Simulation summary

We ran DFT (r2SCAN) on In2Ba3GeSi (Imm2) and found that its ΔE_f is -0.59 eV atom⁻¹.

When CaIr4Ge6 (I-42m) is calculated with DFT (r2SCAN), the unscreened Drude plasma energy is 3.05 eV, the smallest principal value of unscreened ħω_p is 1.30 eV, the position of the lowest plasmon resonance is 19.18 eV, the solar absorptivity of the opaque material is 57 %, the visible transmittance T_vis at a film thickness of 10 nm is 27 % and the spectral extent of optical hyperbolicity is 0.05 eV.

We ran DFT (r2SCAN) on TbAl2Si2 (P-3m1) (remark: metallic, and in good metals electrons carry most of the heat) and found that its Wiedemann–Franz electronic thermal conductivity at 300 K is 48 W/(m·K), its Pugh's ductility index (B/G) is 1.80, its compressional wave velocity is 5.74 km s⁻¹, its shear-wave speed c_s is 3.24 km s⁻¹, its mean sound velocity v_m is 3.61 km s⁻¹, its Debye temperature is 396 K and its minimum lattice thermal conductivity is 0.92 W/(m·K).

When BaNbP2O8 (C2/m) is calculated with DFT (r2SCAN), the bulk modulus K is 64 GPa.

We ran DFT (r2SCAN) on TiAgAu4 (Pmmm) and found that its Ti 3d contribution to N(E_F) in states per eV per Ti atom is 1.53, its Ag 4d contribution to N(E_F) in states per eV per Ag atom is 0.062 and its Au 5d contribution to N(E_F) in states per eV per Au atom is 0.094.

We ran DFT (r2SCAN) on Sn3GaPd4Y2 (P-4m2) and found that its unscreened Drude plasma energy is 4.85 eV, its smallest principal value of unscreened ħω_p is 3.88 eV, its position of the lowest plasmon resonance is 13.04 eV, its −ε_1/ε_2 at 633 nm is 0.57, its solar absorptivity of the opaque material is 39 % and its visible transmittance T_vis at a film thickness of 10 nm is 40 %.

We ran r2SCAN+rVV10 on TaAg2RbBr8 (P-1) and found that its tantalum electric field gradient (V_zz) is 9.73 ×10²¹ V/m², its η_Q(Ta) is 0.55, its modulus of the tantalum nuclear quadrupole coupling e²Qq/h is 746 MHz and its position of the highest-frequency peak in the tantalum NQR spectrum is 155 MHz.

We ran r2SCAN+rVV10 on AgAs2F12 (P-1) and found that its elastic stiffness constant C11 is 30.2 GPa, its elastic stiffness constant C12 is 12.4 GPa, its elastic stiffness constant C13 is 16.8 GPa, its elastic stiffness constant C22 is 57.4 GPa, its elastic stiffness constant C23 is 16.1 GPa and its elastic stiffness constant C33 is 40.3 GPa.

We ran r2SCAN+U+rVV10 on V(C4O4)(OH)·3H2O (P-1) and found that its mean Bader charge on vanadium atoms is 2.03 e, its mean Bader charge on hydrogen atoms is 0.65 e, its mean Bader charge on carbon atoms is 0.88 e and its mean Bader charge on oxygen atoms is -1.27 e.

When Ta6NbGa (Pm-3) is calculated with DFT (r2SCAN), the smallest tantalum–tantalum separation d_min is 2.59 angstrom, the Ta–Nb nearest-neighbor distance is 2.91 angstrom and the Ta–Ga nearest-neighbor distance is 2.92 angstrom.

When Cu2Sr2TeSF2 (P4mm) is calculated with DFT (r2SCAN), the effective mass of electrons is 0.41 mₑ.

We ran DFT (r2SCAN) on AuPd2Ca3 (P4/mmm) and found that its spectral extent of optical hyperbolicity is 0.00 eV and its interband ε_2 averaged over 800–2500 nm is 35.

When FeCoSr4O8 (Cmmm) is calculated with r2SCAN+U, the E above hull is 0.0 meV atom⁻¹ and the D_calc is 5.35 g/cm³.

When Ga2Ru2BaC (P4/mmm) is calculated with DFT (r2SCAN), the ħω_p is 3.29 eV, the rms Fermi velocity ⟨v_F²⟩^(1/2) is 5.30 ×10⁵ m/s, the interconnect figure of merit ρλ is 25.3 ×10⁻¹⁶ Ω m², the ω_p,min is 3.24 eV, the ħω_p (max) is 3.39 eV and the best-axis ρλ is 24.9 ×10⁻¹⁶ Ω m².

We ran DFT (r2SCAN) on LaMg3Zn3 (P63/m) and found that its La 5d contribution to N(E_F) in states per eV per La atom is 1.26, its La 4f contribution to N(E_F) in states per eV per La atom is 0.15 and its Zn 3d contribution to N(E_F) in states per eV per Zn atom is 0.009.

We ran DFT (r2SCAN) on SnNaRb2OF5 (I4mm) and found that its effective mass of electrons is 0.59 mₑ.